First-principles data

Compound, Space group, System, Method, Remark, Substitution energy [eV]
Hf4ZnGeC2, P-6m2, "Sc substituting for Hf (site 2 of 2), 1 in 16", DFT-HSE06, -, 0.3
Ba6NiCu, P-31c, "Zn substituting for Ni, 1 in 4", r²SCAN+rVV10, -, -0.2
GeAs2Te4, No. 166, "Cl on the Ge site (Cl_Ge), 1 of 4 replaced", optB88-vdW, -, -0.3
MgWPt2, P4/mmm, "Pb substituting for Mg, 1 in 8", SevenNet-l3i5 (machine-learned potential), -, 1.7
Cu3TeS3F, No. 160, "Al on the Te site (Al_Te), 1 of 4 replaced", DFT-r2SCAN, -, -3.8
PtNiCu2Al6, P3m1, "In substituting for Al (site 6 of 6), 1 in 24", DFT-PBEsol, -, 0.8
Ga2GeO5, No. 58, "Sn on the Ga site (Sn_Ga) (6-fold site), 1 of 8 replaced", DFT-HSE06, doubtful: it includes the strain energy of another functional's geometry, 2.8
L10 NiCu, -, "Ag on the Ni site (Ag_Ni), 1 of 16 replaced", DFT-r2SCAN, -, 0.5